According to DFT (PBE), TaWC2 (R-3m) (+2.4% uniaxial strain along [1-100]) has an average lateral strain of -0.656 %.
At the DFT (PBEsol) level, WMo$_2$ (P$\bar{3}$m1, no. 164) (+1.2% uniaxial strain along [0001]) shows an average lateral strain of -0.401 %.
At the r2SCAN meta-GGA level, stannite Cu2HgSiTe4 (I-42m) (+0.75% uniaxial strain along [110]) shows an average lateral strain of -0.229 %.
According to r2SCAN meta-GGA, elemental mercury (P6/mmm, no. 191) (-0.8% uniaxial strain along [0001]) has an average lateral strain of 0.196 %.